* C1 Mo1 Ti1 (space group #119): PW91 cell volume per atom 13.0 Å^3/atom
* Al1 B2 N2 P1 (space group #119): PET-MAD-S 1.6 (machine-learned potential) Hill shear modulus 161.2 GPa, modulus of elasticity (Hill average) 384.1 GPa, C11 431.1 GPa, C12 28.26 GPa, C13 135.2 GPa, C33 420.0 GPa
* Ag1 Ir1 (space group #123): PBEsol total magnetic moment per atom 0.18 Bohr magnetons per atom
* Al1 Mo1 Ti1 W1 (space group #216): r2SCAN (remark: without LO-TO splitting) top zone-centre optical mode 341 cm⁻¹